Calculated properties

## 2H delafossite CuAlO2, platinum replacing aluminum, on 1 of 8 sublattice sites
r2SCAN meta-GGA results
calculated widest gap near the Fermi level: 1.298 eV

## Mg12S10TeSe in C2
optB88-vdW results
remark: doubtful: it includes the strain energy of another functional's geometry
energy of mixing from Mg6S5Se and Mg6S5Te in the C222 structure: 1.046 meV/atom

## ScZr2Fe in Pnma, (110) surface, 7.7 Å film
r2SCAN meta-GGA results
work function: 3.05 eV

## CV2 in P-3m1, bismuth replacing vanadium, x_Bi = 16.7%
r²SCAN+SOC results
density of states within about 0.4 eV of the Fermi level: 0.547 states/eV per atom

## Sc4Au3Sn(10-10) in R-3m, 6.9 Å slab
DFT (PBEsol) results
work function: 3.56 eV

## NbW3S8 in Pm, Bi substituting for S (site 7 of 8), 1 in 32
GFN1-xTB (tight binding) results
density of states within about 0.4 eV of the Fermi level: 0.395 states/eV per atom

## wolframite NiWO4, aluminum replacing nickel, on 1 of 4 sublattice sites
r2SCAN meta-GGA results
remark: not the ground state
lattice constant a: 4.543 Å
lattice constant b: 5.608 Å
lattice constant c: 4.903 Å
mean distance from the doped site to its 6 nearest neighbours: 1.931 Å
change in volume per atom: -1.788 %

## TiGa2 in I41/amd, (001) surface, 12.1 Å film
HSE06 hybrid DFT results
work function: 4.07 eV

## InAl3P2Sb2 in R3m, Se substituting for Sb (next to 4 Al), 1 in 8
r2SCAN meta-GGA results
lattice constant a: 4.194 Å
lattice constant c: 40.66 Å
mean distance from the doped site to its 4 nearest neighbours: 2.586 Å
change in volume per atom: -1.183 %

## A15 Mo3Ge in Pm-3n, antimony replacing molybdenum, on 1 of 24 sublattice sites
HSE06 hybrid DFT results
substitution energy: 3.26 eV

## YPdAuAg in I-4m2, (100) surface, 6.2 Å film
HSE06 hybrid DFT results
work function: 3.74 eV

## BaSr3Pt8Ge2Sb6 in Fmm2
DFT (PBEsol) results
formation energy: -0.79 eV per atom